* tetragonal Ag2 Ge1 Hg1 S4 (No. 121), (001) biaxial strain, ε = -3%: PET-OMAD-S (machine-learned potential) (remark: without LO-TO splitting) highest zone-center phonon frequency 376 cm⁻¹
* trigonal Ge2Bi2Te5: r2SCAN+rVV10 (remark: without LO-TO splitting) highest zone-center phonon frequency 161 cm⁻¹
* monoclinic ordered MgSe0.125S0.125Te0.75 (No. 6), uniaxial strain ε = -1% along [010]: DFT (PBEsol) (remark: without LO-TO splitting) highest zone-center phonon frequency 316 cm⁻¹
* orthorhombic Au1 Br1 C1 O1 (No. 59): DFT (LDA) (remark: doubtful: it relaxed to a cell whose proportions differ from the given one's by over 8%; without LO-TO splitting) highest zone-center phonon frequency 2151 cm⁻¹